PET-OMat-S (machine-learned potential) predicts that AgCu3InBi (P-6m2) has a lowest ω_opt(Γ) (< 0 if imaginary) of -51.28 cm^-1.
SevenNet-l3i5 (machine-learned potential) gives O6Pb2TiZr (Amm2) a lowest ω_opt(Γ) (< 0 if imaginary) of 19.33 cm^-1.
SevenNet-0 (machine-learned potential) gives Ba2OTe (P3m1) (at 1.5 GPa) a lowest ω_opt(Γ) (< 0 if imaginary) of 32.81 cm^-1.
GGA-PBEsol gives AlAs2Ga2Sb (I-4m2) a lowest ω_opt(Γ) (< 0 if imaginary) of 55.15 cm^-1.